{"compound": "uncovered TiN(100) vs. amorphous Si3N4 functionalized with NH2 at 4.3/nm² and NH at 4.3/nm²", "system": "initial uptake of bis(ethylcyclopentadienyl)ruthenium after the inhibitor hexamethyldisilazane (100 Pa; a layer with a one-molecule gap in each cell wherever it stays), precursor gas at 10 Pa", "method": "transition-state theory on r²SCAN+rVV10 (no better than guessing on published processes)", "remark": "this method missed its lab check on sticking probabilities; first steps on ideal surfaces, not a film's selectivity; one patch of a glass that a learned potential made; the limits are for a further step that takes 1 s or no time; the slab has a lower form; this approach missed its lab check on selectivity; uptake on Si3N4 is rough; uptake on TiN(100) is rough", "lower limit of log10 of the uptake rate on TiN(100) over that on Si3N4 (150 °C)": 23.0, "upper limit of log10 of the uptake rate on TiN(100) over that on Si3N4 (150 °C)": 24.2}